Computed values

Calculations on PSCl in P3m1 with LDA yield an electron effective mass m* of 0.69 m_e.

With LDA, we obtain for NaPSe2 in R-3m an electron effective mass m* of 0.15 m_e.

With GGA-PBEsol, we obtain for Ca2 Mg1 S2 Te1 in C2/c, No. 15 an electron effective mass m* of 0.42 m_e.

Calculations on Al1 C3 Ge3 N1 in Pm, No. 6 with LDA yield an electron effective mass m* of 0.40 m_e.

With MGGAC, we obtain for Ba1 P1 Rb1 in F-43m, No. 216 an electron effective mass m* of 1.07 m_e.

Calculations on Ag2 Mn1 S4 Sn1 in I-42m, No. 121 with HSE yield an electron effective mass m* of 0.18 m_e.

With WC, we obtain for GaAl4N5 in I4/m an electron effective mass m* of 0.45 m_e.

Calculations on Mo1 N8 W3 in P-6m2, No. 187 with HSE yield an electron effective mass m* of 0.46 m_e.